Simulation summary

* gaseous InCl3(CO), name: carbonyltrichloroindium: B2GP-PLYP-D3(BJ)//ωB97X-D3(BJ) (remark: not checked against measurements) vertical ionization energy 11.53 eV, adiabatic ionization energy (AIE) 10.58 eV, vertical EA 0.57 eV
* a-InGaZnO₄ (low density, 5.53 g/cc), Ga atom (bonded to 5 O; 3.94 Å from the defect) at an O vacancy (charge 0; the missing O was bonded to 2 In and 1 Ga; nearest metals In at 1.5 Å, In at 2.0 Å, Ga at 2.9 Å, Ga at 3.2 Å and In at 3.2 Å): HSE06 on r²SCAN geometries (remark: such values missed their lab check; a learned potential made the glass) ⁷¹Ga C_Q 23.4 MHz
* fluorine incorporated in place of oxygen in the amorphous Ga₂O₃ network, at an O site originally bonded to Ga at 1.81 Å, Ga at 1.89 Å, Ga at 1.90 Å, Fermi level at the conduction band minimum, against ½F2 and ½O2: r²SCAN (remark: a learned potential made the glass; not checked against measurements; one site in one model; the ion has left its site, so it's more like an interstitial near a neutral vacancy) E_f (q = -1) 0.18 eV
* reaction Mo(CH2CHCH2)Cp(CO)2* → Mo(CH2CHCH2)(CO)2* + (Cp)* on Mo(110) precovered with 4.6 H per nm², 1.75 nm² cell: rev-vdW-DF2 (remark: this method missed its lab check on clean surfaces' barriers; a bond is so stretched that an adsorbate may be little more than its pieces; an adsorbed state may be short-lived; DFT didn't follow the whole path) energy barrier for the surface reaction from the adsorbed initial state 1.91 eV
* Ta(HI)NI₃ adsorbed on the N-terminated (101̄1) surface of ε-TaN: rev-vdW-DF2 (remark: some starts fell apart, so it may be short-lived) net atoms-in-molecules (AIM) charge of the adsorbate -1.28 e, ΔΦ (after minus before adsorption) at one adsorbate per 1.12 nm² 0.54 eV, highest-frequency harmonic mode of the adsorbate 2087 1/cm
* amorphous SiO₂ surface with Si-CH₃ species at an areal density of 4.1 nm⁻², surface C atom (bonded to 3 H, and to O of the adsorbate; 0.5 Å above the adsorbate-free surface's top heavy atom) beside reacted O2 (turned into CH3O2 (with CH3 from the slab, on Si)), coverage 0.69 per nm²: r²SCAN on r²SCAN+rVV10 geometries (remark: one small patch, and a learned potential made the glass; other products may be lower) ground-state Bader charge of C 0.51 e, Bader charge of C with the core hole (hole charge included) -0.59 e
* gas-phase ion-pair formation e⁻ + GeCl(OEt) → Ge(OEt)⁺ + Cl⁻ + e⁻: r²SCAN-D4//ωB97X-D3(BJ) (remark: not checked against measurements) 0 K thermochemical threshold energy 7.21 eV
* molybdenum phosphide (P6̄m2), freestanding 1.11-nm-thick (0001)-oriented thin film, 7 atomic layers, both faces Mo-terminated, with 5.5 H atoms/nm² adsorbed in an ordered layer on the top face, 300 K, current along [11-20], by projection on atomic spheres: r²SCAN relative contribution of atomic layer 6 from the top (phosphorus) to the ballistic conductance 0.8 %, relative contribution of atomic layer 7 from the top (molybdenum) to the ballistic conductance 23.8 %
* cubic zirconium nitride, point defect O_N: GGA-PBEsol (remark: not checked against measurements) change in defect formation energy at -1.5% volumetric strain under hydrostatic deformation 2 meV, change in defect formation energy at +1.5% volumetric strain under hydrostatic deformation -5 meV, change in defect formation energy at -2% biaxial strain in the (001) plane -5 meV, change in defect formation energy at +2% biaxial strain in the (001) plane -16 meV, strain-induced shift in formation energy, uniaxial stress along [100], ε = -1% 1 meV, strain-induced shift in formation energy, uniaxial stress along [100], ε = +1% -3 meV
* MeNH2 adsorbed on hydroxylated anatase TiO2(001), with 4.7 terminal OH per nm², coverage 0.78 per nm², reacted: CH6N (with H from the surface, unbound): r²SCAN+rVV10 (remark: not checked against measurements; the real surface's reconstruction is left out; other products may be lower) ΔE_ads, reactive, from the gas phase (exothermic < 0) -1.20 eV
* Cu native-oxide surrogate, Cu₂O(100) with 5.6 bridging OH per square nanometer, reaction MoF6 → MoF5* + F*, 1.43 nm² cell, gas at 10 Pa: transition-state theory on HSE06-D3(BJ)//r²SCAN+rVV10 (remark: r2SCAN+rVV10 missed its lab check on sticking probabilities; a spin crossing wasn't calculated; a structure isn't fully relaxed; an electron probably moves on adsorption; its electronic state is in doubt; the adsorbed molecule is an ion; the product can fall back, so it assumes a further step that takes 1 s; with estimated vibrations) lg(r_net / s⁻¹) per site, competing pathways excluded, T = 150 °C -5.7, lg(r_net / s⁻¹) per site, competing pathways excluded, T = 250 °C -4.9, lg(r_net / s⁻¹) per site, competing pathways excluded, T = 350 °C -4.7, lg(r_net / s⁻¹) per site, competing pathways excluded, T = 450 °C -5.5
* tetragonal HfO₂ (P42/nmc) whose cation sites are 12.5% La and 6.25% Ce and whose O sites are 3.12% vacant for charge compensation, stress-free, one quasi-random Hf26La4Ce2O62 cell: DFT-LDA (remark: the same calculation in r2SCAN+rVV10 missed its lab check; the tetragonal cell is distorted, and is tetragonal only on average; the cell is held, and may deform if free) mean static dielectric constant at fixed strain 29.7, lowest principal low-frequency permittivity at constant strain, electronic plus ionic 27.2, intermediate principal static dielectric constant at constant strain 29.3, largest principal static εr at constant strain 32.5
* amorphous Ga-Zn oxide (Ga:Zn = 1:2), Ga atom (bonded to 4 O; 3.53 Å from the defect) at an O vacancy holding one H (charge +1; as H on metal; the missing O was bonded to 2 Ga and 1 Zn; nearest metals Ga at 1.7 Å, Zn at 2.9 Å, Ga at 3.0 Å, Zn at 3.4 Å and Zn at 3.4 Å): LAK on r²SCAN geometries (remark: such values missed their lab check; a learned potential made the glass) ⁷¹Ga C_Q 27.3 MHz
* NbPt3 (P21/m), r2SCAN structure, axes a < b < c: PBEsol + Boltzmann transport with a constant mean free path (remark: not checked against measurements) orbital MR (B ⊥ I, Bλ = 100 T nm, three-axis average) 1.8 %, orbital MR (B ⊥ I, Bλ = 1000 T nm, three-axis average) 56 %, relative resistivity change from orbital motion in a longitudinal magnetic field, averaged over three axes at Bℓ = 100 T nm 0.86 %, relative resistivity change from orbital motion in a longitudinal magnetic field, averaged over three axes at Bℓ = 1000 T nm 20 %
* wurtzite AlN with 16.7% Sc on the cation sublattice, (0001) film at 0% biaxial strain, one quasi-random Al40Sc8N48 cell: r²SCAN (remark: not checked against measurements) longitudinal sound velocity v33^D 9.89 km s⁻¹
* clean Si₀.₅Ge₀.₅(100)-p(2×2) with buckled dimers and adsorbed GeH₄, coverage 0.82 per nm², intact: rev-vdW-DF2//r²SCAN+rVV10 (remark: the same calculation in r2SCAN+rVV10 missed its lab check; one random arrangement of the alloy) E_slab+ads − E_slab − E_ads,free -0.38 eV
* nickel monoaluminide (Pm3̄m), free-standing [110] nanowire (d = 0.61 nm), 10 atoms per repeat, as Al5Ni5: r²SCAN N_broken/N_bulk for bonds no longer than 2.97 Å in the ideal cut 43 %, fraction of undercoordinated atoms in the ideal bulk-cut structure 100 %
* hydroxylated bixbyite Y2O3(111), with 3.1 bridging OH per nm², C atom (in C2H5S; bonded to 3 H and C) of the adsorbed product of the step OH* + EtSH → SEt* + H2O, coverage 0.52 per nm²: r²SCAN ΔSCF on r²SCAN+rVV10 geometries (remark: its lab check passed, but had no case like this; the product may have lower forms) C 1s core-electron binding energy (CEBE) from the adsorbate-free substrate's vacuum level on a scale anchored to one measured line 289.40 eV
* otherwise hydrogen-covered silicon (110) face, band of the Si-H stretch of SiH3 bonded to Ge (2 modes per cell) at the reacting site after the step SiH4(g) → SiH3* + H* (at two bonded surface atoms (bare Ge and bare Ge)), 1.3 nm² cell: r²SCAN+rVV10 (remark: the product may have lower forms) harmonic freq. (intensity-weighted avg.) 2210 1/cm, anharmonic wavenumber ν̃_anh (Morse approximation) 2133 1/cm, harmonic frequency ω of the deuterated analog (D for H) 1588 1/cm
* the gas-phase dissociation IrF5 → IrF4 + F: B2GP-PLYP-D3(BJ)//ωB97X-D3(BJ) (remark: not checked against measurements; includes a large, rough spin-orbit shift) D_0 1.92 eV
* rutile tin dioxide (P4₂/mnm), point defect Si_Sn, neutral, 1e20 defects/cm³: HSE06 (partly with r²SCAN force constants) + T-matrix and Boltzmann transport (remark: the same calculation in r2SCAN missed its lab check) average inverse relaxation time for phonon-defect scattering at 1.5 THz (force-constant change ΔK only) 0.39 ns⁻¹, average inverse relaxation time for phonon-defect scattering at 2 THz (force-constant change ΔK only) 1.2 ns⁻¹, average inverse relaxation time for phonon-defect scattering at 3 THz (force-constant change ΔK only) 11 ns⁻¹, average inverse relaxation time for phonon-defect scattering at 4 THz (force-constant change ΔK only) 44 ns⁻¹, average inverse relaxation time for phonon-defect scattering at 6 THz (force-constant change ΔK only) 56 ns⁻¹, average inverse relaxation time for phonon-defect scattering at 8 THz (force-constant change ΔK only) 96 ns⁻¹
* wurtzite GaN with Sc on 58.3% of the cation sites, stress-free, one quasi-random Sc28Ga20N48 cell, single domain: GGA-PBEsol (remark: not checked against measurements) piezoelectric stress constant e33 4.34 C m⁻², piezoelectric stress constant e31 -0.83 C m⁻², piezoelectric stress constant e15 -0.10 C m⁻², effective e31 of a clamped film -5.91 C m⁻²
* free-standing fluorite-type CeO₂ (Fm-3m) nanosheet with (111) faces and 5 cation layers, with 7 H2O taken up on each face per 51 Å² cell: one-shot HSE06 on r²SCAN+rVV10 orbitals and geometries (remark: not checked against measurements; some molecules are loosely bound and turn easily; sensitive to the arrangement of H) change in ionization potential relative to the bare film (from the bulk VBM, averaged over both surfaces) -0.67 eV
* R-stacked 2L-MoS₂ halfway along the sliding coordinate connecting the AbA BcB and AbA CaC states, under a vertical pressure of 2 GPa, sites lettered from the bottom, anions in capitals: rev-vdW-DF2 (remark: not checked against measurements; sensitive to the choice of valence shells) relative enthalpy ΔH with respect to AbA BcB stacking 28.26 meV per unit cell, van der Waals gap (distance between facing atomic planes) 2.933 Å
* aqueous [VO(OH)3], tetrahedral, singlet: ωB97M-V/SMD//B3LYP-D4 with 12 explicit outer waters average total IAO charge on the outer-sphere water molecules 0.18 e
* non-crystalline HfO₂ with 6.7 surface OH groups per square nanometer, reaction [C5H7O2]* + Hf(MeCp)2Me(OMe) → Me* + [C5H7O2]Hf(MeCp)2(OMe)* (Hf(MeCp)2Me(OMe) = methoxo(methyl)bis(methylcyclopentadienyl)hafnium) at a full inhibitor layer of acetylacetone (enol) (bound by Hacac + OH* → C5H7O2* + H2O; 3.3 per nm²), 1.19 nm² cell, gas at 10 Pa: transition-state theory on ωB97M-V//r²SCAN+rVV10 (remark: not checked against measurements; a product has no bond to the surface, and might desorb; an unconfirmed saddle; one patch of a glass that a learned potential made; the product can fall back, so it assumes a further step that takes 1 s; with estimated vibrations) lg(r_net / s⁻¹) per site, competing pathways excluded, T = 150 °C -19.4, lg(r_net / s⁻¹) per site, competing pathways excluded, T = 250 °C -16.7, lg(r_net / s⁻¹) per site, competing pathways excluded, T = 350 °C -16.5
* gas-phase release of a singly charged hydrogen cation from SiHCl₃⁺ to form SiCl₃: ωB97M-V//ωB97X-D3(BJ) (remark: not checked against measurements) dissociation energy at 0 K 6.07 eV
* Mo/TaN/Mo sandwich with bcc (110) metal and a 15-plane, Ta-terminated B1 TaN(111) interlayer, listed from the bottom up, matched at 6:5:6 surface cells, strained by up to 0.9%, each crystal's close-packed rows turned from the last one's by 19° then 19°: r²SCAN + Landauer transport (remark: this method missed its lab check on sharp joins of pure metals; an idealized interface; a layer is distorted or partly rebuilt) specific resistance 2.98 fΩ m², mean electron reflectivity 77.8 %, conductance per area from the Landauer formula 0.2607 ×10¹⁵ S/m²
* a-InGaZnO (In:Ga:Zn = 4:1:1), Zn atom (bonded to 4 O; 2.34 Å from the defect) at interstitial H (charge -1; as H on metal; nearest metals Zn at 1.7 Å, Ga at 1.7 Å, Zn at 2.3 Å, Zn at 2.7 Å and Ga at 3.1 Å): LAK on r²SCAN geometries (remark: such values missed their lab check; a learned potential made the glass; usually not the lowest form at this charge) QCC C_Q for Zn-67 21.0 MHz
* SiO₂/Si(001) interface, Si dangling bond (backed by three O) with added Cl (charge 0; 2.9 Å into the amorphous SiO2 from the interface; nearest its centre are Si at 1.0 Å, Cl at 1.0 Å and O at 2.1 Å) in a stack: PBEsol on HSE06 geometries (remark: atoms' shifts narrowly missed their lab check; one small model of the interface) initial-state O 1s binding energy shift due to the defect, for a single atom 3.7 Å from the defect centre 0.05 eV, change in Si 2p binding energy on introducing the defect (initial-state model, 2-atom average at 3.7 Å from the defect centre) 0.09 eV, initial-state Si 2p binding energy shift due to the defect, for a single atom 3.8 Å from the defect centre 0.01 eV, initial-state O 1s binding energy shift due to the defect, for a single atom 3.9 Å from the defect centre -0.09 eV, initial-state O 1s binding energy shift due to the defect, for a single atom 4.3 Å from the defect centre 0.08 eV, initial-state O 1s binding energy shift due to the defect, for a single atom 4.4 Å from the defect centre 0.08 eV
* proton dissociation step [WO(OH)(H₂O)₄]^2+ <=> [WO(OH)₂(H₂O)₃]^+ + H^+ in water: LC-ωPBE-D3(BJ)/SMD//B3LYP-D4 with no outer waters and a literature proton hydration energy (remark: the same calculation in ωB97M-V/SMD missed its lab check; the method's mean absolute error on like measurements is 4.1 log units) pKa value at 25 °C -5.4
* Si–O bond cleavage by H₂SO₄ in the low-k organosilicate cluster model Si(CH₃)₃-OSiH₃ in aqueous solution, 3 further explicit waters, etchant at 1 mol/L, its parts already together, direct path with no adduct: r²SCAN-D4/SMD//B3LYP-D4 (remark: this method missed its lab check) free energy of activation ΔG_act (25 °C, max. rise from reactants or any prior minimum) 100.4 kJ/mol, log₁₀(k_TST/s⁻¹) per bond (25 °C, [preassociated etchant] = 1 M) -4.8